{"compound": "ordered Hf0.25Zr0.25Ti0.5Si", "space_group": "Pm", "method": "PET-OMAD-S (machine-learned potential)", "ΔHf [eV/atom]": -0.89}
{"compound": "FeCoNi2B2", "space_group": "Fmm2", "method": "DFT-PBE", "a-axis lattice constant [Å]": 4.207, "unit-cell edge length b [Å]": 7.165, "length of lattice vector c [Å]": 7.044, "mass per unit volume [g/cm3]": 7.939, "⟨dNN⟩ [Å]": 2.130, "smallest first-neighbour distance of boron [Å]": 2.103}
{"compound": "MgVOF3", "space_group": "C2221", "method": "PBE+U", "volume [Å³/atom]": 12.8}
{"compound": "Mo3Nb2Cr3N8", "space_group": "Pm", "method": "MACE-MPA-0 (machine-learned potential)", "remark": "not the ground state; doubtful: it relaxed to a cell whose proportions differ from the given one's by over 8%", "min. optical phonon freq. at Γ (imag. as negative) [1/cm]": 63.67}